Q: What does r²SCAN on r²SCAN+rVV10 geometries give for a Si atom (bonded to O and 3 C) of intact adsorbed SiMe3(OH) on bare NiSi(010), in the setting Pnma, whose b is the shortest axis (coverage 0.89 per nm²) (remark: the thin slab distorts; the surface is metastable, as it has a lower form)?
A: The Si Bader charge (ground state) is 2.88 e.

Q: What does r²SCAN on r²SCAN+rVV10 geometries give for a surface Si atom (bonded to O and 2 Si, and to F of the adsorbate; 1.6 Å below the adsorbate-free surface's top heavy atom) beside reacted MoF6 (split into F5Mo (on Ge) and F (on Si)) on OH/H-terminated Si₀.₅Ge₀.₅(100) (OH on Si and H on Ge of each dimer, alternating sides along the row) (adsorbate coverage of 0.82 per nm²) (remark: one random arrangement of the alloy; other products may be lower)?
A: The Si Bader charge (ground state) is 1.57 e and the Bader charge on Si in the core-hole state, including the charge of the hole is 0.83 e.

Task: estimate the r²SCAN on r²SCAN+rVV10 geometries result for a Si atom (bonded to 3 C and Cl) of intact adsorbed SiMe3Cl on bare 4H-SiC(11-20) (coverage 0.93 per nm²) (remark: at best metastable, as a reacted form is lower).
Answer: Si Bader charge (ground state) 2.77 e